Within r2SCAN, a (11-20)-oriented rhombohedral PtPdAgB surface (R3m) (9.2-Å-thick slab) is found to have a specific surface energy of 1.44 J/m².

a (100)-oriented tetragonal B<sub>5</sub>N<sub>4</sub>P surface (I-4) (9.0-Å-thick slab) was studied in r2SCAN, where its specific surface energy equals 3.04 J/m².

Within MACE-MPA-0 (machine-learned potential), the (100) surface of Na2PdH4 (I4/mmm) (13.1 Å film) is found to have a specific surface energy of 0.42 J/m².

a (100)-oriented monoclinic CaMnF<sub>6</sub> surface (C2/m) (11.7-Å-thick slab) was studied in r2SCAN, where its specific surface energy equals 0.34 J/m².

a (100)-oriented tetragonal CaPd<sub>2</sub>SiP surface (I4mm) (8.2-Å-thick slab) was studied in r2SCAN-L (remark: doubtful: it includes the strain energy of another functional's geometry), where its specific surface energy equals 1.12 J/m².

a (110)-oriented Heusler MnFe<sub>2</sub>Ge surface (6.0-Å-thick slab) was studied in HSE06 (remark: doubtful: it includes the strain energy of another functional's geometry), where its specific surface energy equals 0.85 J/m².

a (100)-oriented orthorhombic In<sub>3</sub>B<sub>2</sub>PAs<sub>4</sub> surface (Imm2) (7.6-Å-thick slab) was studied in HSE06 (remark: doubtful: it includes the strain energy of another functional's geometry), where its specific surface energy equals 0.39 J/m².

The (11-20) surface of MgNi4P2 (R-3m) (3.8 Å film) was studied in HSE06 (remark: doubtful: it includes the strain energy of another functional's geometry), where its specific surface energy equals 1.35 J/m².

a (11-20)-oriented rhombohedral SrAl surface (R-3m) (8.9-Å-thick slab) was studied in r2SCAN, where its specific surface energy equals 0.73 J/m².

Within r2SCAN+rVV10, the (100) surface of Mn4Co3Ni (I4/mmm) (4.0 Å film) (remark: doubtful: it includes the strain energy of another functional's geometry) is found to have a specific surface energy of 2.63 J/m².

Within PET-MAD-S 1.6 (machine-learned potential), a (10-10)-oriented hexagonal ScNb<sub>2</sub>B<sub>6</sub> surface (P6/mmm) (9.3-Å-thick slab) is found to have a specific surface energy of 3.56 J/m².

a (110)-oriented tetragonal Ti<sub>4</sub>CuZn surface (P4/mmm) (4.1-Å-thick slab) was studied in r2SCAN, where its specific surface energy equals 2.00 J/m².